Computed values

Ru3YB2 in P6/mmm | r2SCAN | formation energy -0.51 eV atom⁻¹
LaTeCl in P4/nmm | r²SCAN+rVV10 | formation energy -2.36 eV atom⁻¹